Crystal, Space group, lab value, Method, Result
AuRb, P6_3/mmc, -, DFT-HSE06, theoretical minimum direct band gap 3.23 eV; theoretical Eg (with SOC) 3.17 eV
AlAsS, Pbam, -, DFT-HSE06, theoretical minimum direct band gap 2.34 eV
AlCuTeS, Pmc2_1, -, DFT-HSE06, theoretical minimum direct band gap 1.10 eV
ZnGe2I6, P-3m1, -, r2SCAN+rVV10, theoretical minimum direct band gap 2.36 eV
Sc2Te3, R-3m, -, r2SCAN+rVV10, theoretical minimum direct band gap 1.37 eV
Ge2SiSe4Br4, P222_1, -, DFT-HSE06, theoretical minimum direct band gap 2.78 eV
elpasolite CrKCs2F6, -, -, r2SCAN+U, theoretical minimum direct band gap 4.21 eV
SrO, P6_3/mmc, "SrO (NaCl structure, Fm-3m): smallest direct gap = 5.79 eV (2 K, at X)", DFT-r2SCAN, theoretical minimum direct band gap 3.83 eV
TiO2, C2/m, "TiO2 (anatase, I41/amd): smallest direct gap = 3.5 eV; TiO2 (rutile, P42/mnm): density = 4.26 g/cm³ (white pigment)", DFT-HSE06, theoretical minimum direct band gap 3.93 eV; density 4.06 g/cm3; decomposition energy ΔEd (compound minus competing phases) 57 meV/atom
MgCoFeO4, Imma, -, DFT-HSE06, theoretical minimum direct band gap 3.39 eV
CaHg3Cd3O7HCl, Cm, -, DFT-HSE06, theoretical minimum direct band gap 1.76 eV
AgCa4LiAs2Se2, Pmmn, -, DFT-HSE06, theoretical minimum direct band gap 1.47 eV; theoretical Eg (with SOC) 1.34 eV; density 4.09 g/cm3; decomposition energy ΔEd (compound minus competing phases) 40 meV/atom
Mg6Th4Na2CsP6N4F, I4/mmm, -, DFT-HSE06, theoretical minimum direct band gap 1.99 eV
PdGa5Al3O14, R3, -, DFT-r2SCAN, theoretical minimum direct band gap 1.38 eV
Sc2BeCO2, P6_3mc, -, DFT-r2SCAN, theoretical minimum direct band gap 2.26 eV
RbKHfO4, Pca2_1, -, DFT-HSE06, theoretical minimum direct band gap 5.60 eV; theoretical Eg (with SOC) 5.59 eV